DFT results

Within r2SCAN+rVV10, ordered Cd₀.₅Zn₀.₅SnAs₂ (102) (I4̄, no. 82) is found to have a surface energy of 0.76 J/m2.

Ba₇Pt₅ (C2/m, no. 12) was studied in DFT-r2SCAN, where its bulk modulus equals 32 GPa.

Fe₁₃Pt₃ (110) (Pm3̄m, no. 221) was studied in DFT-r2SCAN, where its surface energy equals 2.29 J/m2.

PaC (Fm-3m) was studied in DFT-r2SCAN, where its magnetic moment equals 0.00 μB/atom.